Calculated properties

## Nb7 Ta2 [No. 12], +2% equibiaxial strain in (100)
HSE06 results
volume: 17.9 Å³ per atom

## Hf2 N2 Se1 [No. 164]
r2SCAN results
energy of formation: -1.96 eV per atom

## Br5 I1 In1 Na2 Sb1 [No. 1]
LDA results
calculated band gap: 1.68 eV

## Ba1 Pt5 [No. 191]
r2SCAN+SOC results
remark: doubtful
density of states within about 0.2 eV of the Fermi level: 0.690 states/eV per atom